Computed values

compound, space group, functional, remark, magnetic moment [μB per atom]
monoclinic Ga4O5, No. 12, r²SCAN, -, 0.00
cubic Zn3Bi, No. 221, r2SCAN+rVV10, -, 0.00
orthorhombic Mn5TeCl9, No. 18, r²SCAN, -, 0.00
tetragonal Cu2BeO3, No. 119, HSE, -, 0.00
triclinic NbWCo2, No. 2, r²SCAN, the magnetic order is undecided, 0.91
rhombohedral MnCo7Ga3Al3, No. 146, r²SCAN, -, 0.00
CuScGaPN4, I-4, r²SCAN, -, 0.00
RbPbCl3, I4mm, r2SCAN+rVV10, -, 0.00
trigonal AgAlTi2O6, No. 157, r²SCAN, -, 0.00
hexagonal Y3SiN4H, No. 186, r²SCAN, -, 0.00
VPdZn6, P4/mmm, GGA-PBEsol, -, 0.00
cubic Fe4CoIr3, No. 229, r²SCAN, -, 2.21
orthorhombic W4B, No. 47, r²SCAN, -, 0.00
rhombohedral Ni6Ir, No. 148, r²SCAN, -, 0.77
trigonal NdHfAl2, No. 164, r²SCAN, 4f moments left out; the magnetic order is undecided, 0.10
hexagonal Al2HfN3, No. 186, r²SCAN, -, 0.00
orthorhombic CaSn(CO3)2, No. 18, r²SCAN, -, 0.00
cubic ScFeGa3, No. 221, r²SCAN, the magnetic order is undecided, 0.12
trigonal rubidium iron molybdate (RbFeMo2O8), No. 147, r2SCAN+U, -, 0.00
LiCo4Mn5Si10N20, I-4, r²SCAN, -, 0.30
tetragonal beryllium difluoride (BeF2), No. 122, r²SCAN, -, 0.00
In2WN2, Pmm2, r²SCAN, -, 0.00
monoclinic Ba2GeTe2Se2, No. 11, r2SCAN+rVV10, -, 0.00
rhombohedral TaNi4CuZn4, No. 166, r²SCAN, -, 0.00
rutile-type zirconium(IV) oxide, -, r²SCAN, -, 0.00
trigonal Mg4VO5, No. 164, r²SCAN, -, 0.00
hexagonal ZnAlGeN3, No. 169, r²SCAN, -, 0.00
monoclinic ordered K1.5Na0.5NpO3, No. 12, r²SCAN, -, 0.00
monoclinic CuFe(CO3)2, No. 5, r2SCAN+U+rVV10, -, 0.30
cubic KBaTaReO6, No. 216, HSE, -, 0.00
orthorhombic SrScO, No. 63, r²SCAN, the magnetic order is undecided, 0.10
rhombohedral FePtInO5, No. 160, r2SCAN+U, -, 0.00